B2GP-PLYP-D3(BJ)//ωB97X-D3(BJ) predicts that gaseous IrF4 (name: iridium tetrafluoride) (remark: not checked against measurements) has a vertical ionization energy of 12.35 eV, a vertical electron affinity of 3.90 eV, an adiabatic electron affinity of 4.22 eV and an anion vertical detachment energy of 4.53 eV. r2SCAN-D4//ωB97X-D3(BJ) predicts that gaseous Ti(OtBu) (name: (tert-butoxo)titanium) (remark: not checked against measurements; a ground state's spin is unsure) has a vertical ionization energy of 5.63 eV, an adiabatic ionization energy (the cation is rearranged) of 5.81 eV, a vertical electron affinity of 0.70 eV and an adiabatic electron affinity of 0.85 eV. ωB97M-V//ωB97X-D3(BJ) gives gaseous HNSi (name: iminosilylene) a vertical ionization energy of 10.35 eV and an adiabatic ionization energy of 10.04 eV. B2GP-PLYP-D3(BJ)//ωB97X-D3(BJ) gives gaseous GeClI (name: chloroiodogermylene) a vertical ionization energy of 9.48 eV. B2GP-PLYP-D3(BJ)//ωB97X-D3(BJ) gives gaseous OiPr (name: isopropoxyl radical) (remark: not checked against measurements) a vertical ionization energy of 10.08 eV, an adiabatic ionization energy (the cation is rearranged) of 5.59 eV, a vertical electron affinity of 1.55 eV and an anion vertical detachment energy of 1.92 eV. B2GP-PLYP-D3(BJ)//ωB97X-D3(BJ) gives gaseous MoCl5(NHMe) (name: pentachloro(methylamido)molybdenum) (remark: not checked against measurements; spin-contaminated) a vertical ionization energy of 10.39 eV, a vertical electron affinity of 3.28 eV, an adiabatic electron affinity of 3.53 eV and an anion vertical detachment energy of 3.60 eV. PBE0-D3(BJ)//ωB97X-D3(BJ) gives gaseous MoH2Cl2 (name: dichlorodihydridomolybdenum) (remark: not checked against measurements) a vertical ionization energy of 9.05 eV, a vertical electron affinity of 1.78 eV, an adiabatic electron affinity of 2.37 eV and an anion vertical detachment energy of 2.84 eV. ωB97M-V//ωB97X-D3(BJ) gives gaseous ZnCl(NSi2H6) (name: chloro(disilylamido)zinc) (remark: not checked against measurements) a vertical ionization energy of 9.69 eV, an adiabatic ionization energy of 9.16 eV, an adiabatic electron affinity of 1.03 eV and an anion vertical detachment energy of 2.44 eV. ωB97M-V//ωB97X-D3(BJ) gives gaseous SiH(OH) (name: hydrido(hydroxo)silicon) (remark: not checked against measurements) a vertical ionization energy of 9.06 eV, an adiabatic ionization energy of 8.71 eV, a vertical electron affinity of 0.08 eV, an adiabatic electron affinity of 0.22 eV and an anion vertical detachment energy of 0.29 eV. r2SCAN-D4//ωB97X-D3(BJ) gives gaseous CoCl2(OH2) (name: aquadichlorocobalt) (remark: not checked against measurements) a vertical ionization energy of 9.09 eV, an adiabatic ionization energy of 8.76 eV, a vertical electron affinity of 1.68 eV and an adiabatic electron affinity (the anion is in loosely held pieces) of 2.24 eV. PBE0-D3(BJ)//ωB97X-D3(BJ) gives gaseous Hf(NH2)3 (name: triamidohafnium) (remark: not checked against measurements) a vertical ionization energy of 5.97 eV, an adiabatic ionization energy of 5.79 eV, a vertical electron affinity of 0.09 eV, an adiabatic electron affinity of 0.15 eV and an anion vertical detachment energy of 0.35 eV. r2SCAN-D4//ωB97X-D3(BJ) gives gaseous AlMeEt (name: ethyl(methyl)aluminium) (remark: not checked against measurements) a vertical ionization energy of 6.98 eV, a vertical electron affinity of 0.49 eV, an adiabatic electron affinity of 0.78 eV and an anion vertical detachment energy of 0.99 eV. r2SCAN-D4//ωB97X-D3(BJ) gives gaseous Si2H3 (name: disilenyl radical) (remark: not checked against measurements) a vertical ionization energy of 8.55 eV, a vertical electron affinity of 2.12 eV and an anion vertical detachment energy of 2.25 eV. CCSD(T)//ωB97X-D3(BJ) gives gaseous SnCl2(NH2)2 (name: diamidodichlorotin) (remark: not checked against measurements) a vertical ionization energy of 10.42 eV, an adiabatic ionization energy of 9.35 eV, a vertical electron affinity of 0.22 eV, an adiabatic electron affinity of 1.51 eV and an anion vertical detachment energy of 2.97 eV. r2SCAN-D4//ωB97X-D3(BJ) gives gaseous InMe(OtBu) (name: (tert-butoxo)(methyl)indium) (remark: not checked against measurements) a vertical ionization energy of 7.19 eV, an adiabatic ionization energy of 6.36 eV, a vertical electron affinity of 1.22 eV, an adiabatic electron affinity of 1.65 eV and an anion vertical detachment energy of 1.79 eV. r2SCAN-D4//ωB97X-D3(BJ) predicts that gaseous (SiMeCl2)2 (name: 1,1,2,2-tetrachloro-1,2-dimethyldisilane) (remark: this method's mean absolute error is over its lab check's limit) has a vertical ionization energy of 9.31 eV and an adiabatic electron affinity of 0.73 eV. r2SCAN-D4//ωB97X-D3(BJ) predicts that gaseous GeOI (name: iodooxogermanium) (remark: not checked against measurements) has a vertical ionization energy of 9.62 eV, an adiabatic ionization energy (the cation is rearranged) of 8.45 eV and an adiabatic electron affinity of 3.37 eV. CCSD(T)//ωB97X-D3(BJ) predicts that gaseous BCl2(OEt) (name: dichloro(ethoxy)borane) (remark: not checked against measurements) has a vertical ionization energy of 11.54 eV and an adiabatic ionization energy of 10.84 eV. r2SCAN-D4//ωB97X-D3(BJ) gives gaseous Zr(OEt)3 (name: triethoxozirconium) (remark: not checked against measurements) a vertical ionization energy of 5.97 eV, an adiabatic ionization energy of 5.72 eV, a vertical electron affinity of 0.11 eV, an adiabatic electron affinity of 0.18 eV and an anion vertical detachment energy of 0.19 eV. r2SCAN-D4//ωB97X-D3(BJ) predicts that gaseous Rh(MeCp)(C2H4) (name: (ethylene)(methylcyclopentadienyl)rhodium) (remark: not checked against measurements) has a vertical ionization energy of 6.67 eV, an adiabatic ionization energy of 6.43 eV, a vertical electron affinity of 0.59 eV, an adiabatic electron affinity of 0.97 eV and an anion vertical detachment energy of 1.32 eV. PBE0-D3(BJ)//ωB97X-D3(BJ) predicts that gaseous SnCl2(OH2) (name: aquadichlorotin) (remark: not checked against measurements) has a vertical ionization energy of 9.61 eV, an adiabatic ionization energy of 9.05 eV, a vertical electron affinity of 0.34 eV, an adiabatic electron affinity (the anion is in loosely held pieces) of 1.43 eV and an anion vertical detachment energy (the anion is in loosely held pieces) of 2.13 eV. PBE0-D3(BJ)//ωB97X-D3(BJ) predicts that gaseous ClNO2 (name: nitryl chloride) (remark: not checked against measurements) has a vertical ionization energy of 12.09 eV, an adiabatic ionization energy (the cation is in loosely held pieces) of 10.95 eV, a vertical electron affinity of 0.56 eV, an adiabatic electron affinity (the anion is much stretched) of 2.55 eV and an anion vertical detachment energy (the anion is much stretched) of 3.81 eV. CCSD(T)//ωB97X-D3(BJ) gives gaseous SeMe(SH) (name: methyl(sulfanyl)selenium) (remark: not checked against measurements) a vertical ionization energy of 8.93 eV, an adiabatic ionization energy of 8.31 eV, an adiabatic electron affinity of 0.63 eV and an anion vertical detachment energy of 1.77 eV. PBE0-D3(BJ)//ωB97X-D3(BJ) predicts that gaseous WO2(OiPr)2 (name: diisopropoxodioxotungsten) (remark: not checked against measurements) has a vertical ionization energy of 10.05 eV, an adiabatic ionization energy of 9.58 eV, an adiabatic electron affinity of 0.78 eV and an anion vertical detachment energy of 2.09 eV. PBE0-D3(BJ)//ωB97X-D3(BJ) predicts that gaseous RhF(OH) (name: fluoro(hydroxo)rhodium) (remark: not checked against measurements) has a vertical ionization energy of 10.04 eV, an adiabatic ionization energy of 9.82 eV, a vertical electron affinity of 1.97 eV, an adiabatic electron affinity of 2.11 eV and an anion vertical detachment energy of 2.33 eV. ωB97M-V//ωB97X-D3(BJ) gives gaseous WCp(CO)2 (name: dicarbonyl(cyclopentadienyl)tungsten) (remark: not checked against measurements; a ground state's spin is unsure) a vertical ionization energy of 7.19 eV, an adiabatic ionization energy of 6.81 eV, a vertical electron affinity of 1.29 eV, an adiabatic electron affinity of 1.47 eV and an anion vertical detachment energy of 1.66 eV. ωB97M-V//ωB97X-D3(BJ) predicts that gaseous SiMe3(nPr) (name: trimethyl(propyl)silane) (remark: not checked against measurements) has a vertical ionization energy of 9.84 eV and an adiabatic ionization energy of 8.78 eV. PBE0-D3(BJ)//ωB97X-D3(BJ) predicts that gaseous YH (name: yttrium monohydride) (remark: not checked against measurements) has a vertical ionization energy of 6.19 eV, an adiabatic ionization energy of 6.18 eV, a vertical electron affinity of 0.42 eV, an adiabatic electron affinity of 0.49 eV and an anion vertical detachment energy of 0.54 eV. PBE0-D3(BJ)//ωB97X-D3(BJ) gives gaseous IrCl(NH2) (name: amidochloroiridium) (remark: not checked against measurements; a ground state's spin is unsure) a vertical ionization energy of 8.80 eV, an adiabatic ionization energy of 8.65 eV, a vertical electron affinity of 1.79 eV and an adiabatic electron affinity of 2.14 eV. r2SCAN-D4//ωB97X-D3(BJ) gives gaseous Si(CH2Ph)(OMe)3 (name: (benzyl)trimethoxysilane) (remark: not checked against measurements) a vertical ionization energy of 8.19 eV and an adiabatic ionization energy of 7.72 eV. PBE0-D3(BJ)//ωB97X-D3(BJ) predicts that gaseous W(OMe) (name: methoxotungsten) (remark: not checked against measurements; a ground state's spin is unsure) has a vertical ionization energy of 6.87 eV, an adiabatic ionization energy of 6.81 eV, a vertical electron affinity of 0.67 eV and an adiabatic electron affinity of 0.83 eV. ωB97M-V//ωB97X-D3(BJ) predicts that gaseous GeHF (name: fluorogermylene) has a vertical ionization energy of 9.94 eV.